Calculated properties

rev-vdW-DF2//r2SCAN+rVV10 run on clean TiN (100) facet, reaction Ru(EtCp)2 → C14H17Ru* + H* (by C-H scission, on the surface's metal atoms; Ru(EtCp)2 = bis(ethylcyclopentadienyl)ruthenium) at a full inhibitor layer of diethyl disulfide (bound by Et2S2 → 2 C2H5S*; 2.8 per nm²), less one molecule per cell,, simulation cell cross-section 1.78 nm² (remark: not checked against measurements; other bonds change too) finished: final-state energy with products adsorbed, relative to reactants at infinite separation = 1.41 eV
ωB97M-V//r2SCAN+rVV10 run on amorphous HfO2 with 6.7 OH/nm², tetrakis(dimethylamido)hafnium adsorbed on a full inhibitor layer of FC6H4NH2 (bound by FC6H4NH2 + OH* → C6H5NF* + H2O; 3.3 per nm²), less one molecule per cell,, simulation cell cross-section 1.19 nm² (remark: not checked against measurements; one patch of a glass that a learned potential made) finished: non-dissociative adsorption energy (negative if bound) = -1.30 eV
transition-state theory on r2SCAN+rVV10 run on amorphous SiO2 with 4.1 OH/nm², reaction O-H* + Cu(hfac)2 → O-Cu(hfac)* + Hhfac (Cu(hfac)2 = bis(hexafluoroacetylacetonato)copper), surface cell area 2.90 nm², p = 10 Pa (remark: this method missed its lab check on sticking probabilities; one patch of a glass that a learned potential made; the slab has a lower form) finished: log10(r_net / s⁻¹) per site at 150 °C, competing reactions neglected = -0.2, log10(r_net / s⁻¹) per site at 250 °C, competing reactions neglected = 1.1, log10(r_net / s⁻¹) per site at 350 °C, competing reactions neglected = 0.9, log10(r_net / s⁻¹) per site at 450 °C, competing reactions neglected = 0.5
transition-state theory on rev-vdW-DF2//r2SCAN+rVV10 run on clean (110) surface of tungsten, MoOF4 adsorbed on a full inhibitor layer of aniline (bound by aniline → C6H6N* + ½ H2; 2.7 per nm²), less one molecule per cell,, simulation cell cross-section 1.48 nm² (remark: not checked against measurements; with estimated vibrations) finished: molecular desorption activation energy from the local Arrhenius slope at 400 °C = 3.79 eV, log10[k_des,mol (s⁻¹)] at 250 °C = -18.0, log10[k_des,mol (s⁻¹)] at 400 °C = -9.9, log10[k_des,mol (s⁻¹)] at 550 °C = -4.7